## MgSnGe2Sb4 [Cm], uniaxial [010] strain of -3%
GGA-PBE results
computed bandgap: 0.00 eV